Calculated properties

Ag3Sn in P63/mmc
functional: PBEsol+D3
density of states within about 0.4 eV of the Fermi energy: 0.271 states/eV per atom

Ag4 In1 in I4/m, no. 87, Li_Ag, x_Li = 25%
functional: HSE06
density of states within about 0.4 eV of the Fermi energy: 0.244 states/eV per atom

Au1 Ba2 Ca1 in R3m, no. 160, Rb_Ba (12-fold site), x_Rb = 12.5%
functional: r²SCAN
density of states within about 0.4 eV of the Fermi energy: 1.029 states/eV per atom

La5 Sb1 Si2 in Fmmm, no. 69, Vac_La⁰ (site 1 of 3), 32-atom host supercell
functional: optB88-vdW
remark: doubtful: the cells may differ in a second way, such as a distortion that only some of them made, so their differences needn't come from the stated change
density of states within about 0.4 eV of the Fermi energy: 1.199 states/eV per atom

BaRhF6 (barium hexafluoridorhodate(IV)) in R-3m, no. 166
functional: MVS
remark: doubtful: the cells may differ in a second way, such as a distortion that only some of them made, so their differences needn't come from the stated change
density of states within about 0.4 eV of the Fermi energy: 0.517 states/eV per atom
spin polarisation near the Fermi level: -94.24 %

In2 La6 Pd1 in P-62m, no. 189
functional: HISS
density of states within about 0.4 eV of the Fermi energy: 1.109 states/eV per atom

C1 Hf2 N4 Ti3 in I4mm, no. 107, P_N (site 2 of 4), 1/20 substitution
functional: HSE06
density of states within about 0.4 eV of the Fermi energy: 0.302 states/eV per atom

La1 Si1 Zn1 in I-4m2, no. 119, Vac_La⁰ (next to 8 Si and 4 Zn), 30-atom host supercell
functional: GGA-PBEsol
density of states within about 0.4 eV of the Fermi energy: 0.561 states/eV per atom